First-principles data

Within PBEsol, the (001) surface of ErVO4 (I41/a) (8.3 Å film) (remark: doubtful: the run may have ended in a false, metastable or unconverged electronic or spin state) is found to have a workfunction of 6.6 eV.
A 2D slab of Hf₂ZrS₄Se₂ (No. 5) (3-layer) was studied in HSE06+D3, where its calculated E_g^dir equals 2.149 eV.
Within SOGGA, a Pb substitutional on Sn (site 3 of 5) in ordered Sn₀.₈₇₅Ge₀.₁₂₅O (No. 99) (substituted fraction x = 1/14) is found to have a calculated energy separation between the highest filled and lowest empty states of 0.068 eV.
Within SevenNet-0 (machine-learned potential), Ta₃TiRu₄ (No. 229) is found to have a V/N of 16 Å³ per atom.